DFT results

* an isolated pair of neutral Sn and Hf atoms, lowest electronic state found, classical scattering by the repulsive part of the potential, Hf striking Sn at rest, by laboratory energy: scalar-relativistic r2SCAN (remark: not checked against measurements) nuclear stopping cross section at 250 eV 664 eV Å², nuclear stopping cross section at 751 eV 1280 eV Å², nuclear stopping cross section at 2504 eV 2430 eV Å², nuclear stopping cross section at 7511 eV 4120 eV Å²
* LiPd in P-6m2: DFT (PBEsol) (remark: not checked against measurements) ρ₀λ product along a (constant mean free path approximation) 7.68 ×10⁻¹⁶ Ω m², ρλ along the c axis at constant λ 31.9 ×10⁻¹⁶ Ω m², directionally averaged resistivity–mean free path product, constant-λ approximation 10.3 ×10⁻¹⁶ Ω m²
* gas-phase reaction GeMe(OH)3 → Ge(OH)3 + Me: CCSD(T)//PBE0-D3(BJ) bond dissociation enthalpy at 298 K 350.5 kJ mol⁻¹
* SiH3Cl adsorbate on Mo3Si(110), Si-terminated: rev-vdW-DF2 smallest bond length between Si of the adsorbate and Mo of the surface 2.61 Å, shortest bond from adsorbate Si to surface Si 2.71 Å, smallest bond length between H of the adsorbate and Mo of the surface 1.82 Å, largest Si-H bond length inside the adsorbate 1.70 Å, d(Si–Cl) in the adsorbate 2.13 Å
* 4H-SiC in P63mc, interstitial Fe, 4H polytype, charge +1, spin 3/2, about C3v symmetry, nucleus: C with 4 Si at 1.89 to 1.94 Å and 1 Fe at 2.36 Å, 2.36 Å from the atom with the most spin, mean of 3 alike: r2SCAN on HSE06 geometries local spin population from Voronoi analysis 0.041 electrons
* Zn at the Sn site of monolayer SnSe in its puckered, phosphorene-type phase (free-standing): r2SCAN+rVV10 (remark: one charge is never the lowest in HSE06 (negative U); such values missed their lab check) acceptor level (-/0) above Ev 1.45 eV, acceptor level (-/0) below Ec -0.07 eV, vacuum-aligned ε(0/-1) -3.20 eV, double acceptor level (2-/-) above Ev 1.49 eV, double acceptor level (2-/-) below Ec -0.10 eV, vacuum-aligned ε(-1/-2) -3.16 eV
* CH2C(O)O* on Co(0001): rev-vdW-DF2 (remark: this method missed its lab check) formation energy referenced to gas-phase CH4, H2O and H2 2.35 eV
* Sc3RuC4 in C2/m, crystal structure from r²SCAN, cell edges b, c, a in order of increasing length: r2SCAN + Boltzmann transport with a constant mean free path (remark: this method missed its lab check; the mean Hall coefficient's sign depends on the scattering that is assumed; the bands' parts of the mean Hall coefficient nearly cancel, so unequal scattering could change even its sign; so anisotropic that a polycrystal's value can lie far from the mean) direction-averaged initial slope dρ_H/dB of the ordinary Hall resistivity at 295 K (negative if electron-like) -1.32 ×10⁻¹⁰ m³/C